When ordered Ga0.5Al0.5Sb (P-4m2, no. 115) (P-4m2 order with 67% unlike pairs) is calculated with r²SCAN, the energy difference ΔE with respect to the P-4m2 arrangement having 22% dissimilar-atom pairs is 2.400 meV/atom.
When Hg3S2Se (I-4m2, no. 119) is calculated with SG4, the energy difference ΔE with respect to the P-4m2 arrangement having 22% dissimilar-atom pairs is 0.697 meV/atom.